Crystal; Symmetry; System; Theory; Remark; Result
VPtAl2; P4/mmm, no. 123; -; r²SCAN; doubtful: the average over energy may be far from the value at the Fermi level itself, and can even change the other way; density of states within about 0.4 eV of the Fermi level 0.583 states/eV per atom
NaCl-type americium phosphide(110) surface; -; 10.0 Å film; HSEsol; -; net magnetic moment 3.00 μB per atom
Ir3Si; I4/mcm; (101) surface, 8.7 Å film; mBEEF; -; work function 5.31 eV
lutetium oxybromide (LuOBr); R-3m, no. 166; free-standing 2D crystal, 1 layer; LDA; -; electron affinity 3.69 eV
In7GaTe2Se6; Pm, no. 6; V(In)^{0} (site 2 of 7), 32-atom cell; HISS; doubtful; "net spin moment of the cell 0.250 μB; largest spin moment on one atom 0.030 μB"
half-Heusler MnPtSn; -; -; r²SCAN; -; computed band gap 0.00 eV
Mg4IrPtSi2; P-6m2; neutral Si vacancy (next to 3 Pt), 32-atom cell; r²SCAN; -; density of states within about 0.4 eV of the Fermi level 0.262 states/eV per atom
face-centered cubic silver; -; -; LDA; -; "density of states within about 0.2 eV of the Fermi level 0.268 states/eV per atom; mean Fermi velocity 14.11 10⁵ m/s"
Sc2Cu4AlGa5; Cmmm, no. 65; -; r²SCAN+SOC; -; density of states within about 0.4 eV of the Fermi level 0.277 states/eV per atom
MgZrSe2(11-20) surface; P63/mmc, no. 194; 9.3 Å film; HSE06; doubtful: the gap is so narrow that the bands may be crossed or inverted; computed smallest direct gap 0.398 eV
calcium peroxide (CaO2); Pna21, no. 33; (100)-oriented surface, 3.5 Å film; PBEsol; -; electron affinity 2.39 eV
ZrPtS3Te; P3m1; neutral S-on-Te antisite, 24-atom cell; rVV10; -; density of states within about 0.4 eV of the Fermi level 0.225 states/eV per atom